Calculated properties

Q: What does vdW-DF3-opt1 give for a (100)-oriented surface of ordered Ba0.5Sr0.5WO4 in I-4m2 (3.9 Å film)?
A: The theoretical smallest direct gap is 4.681 eV.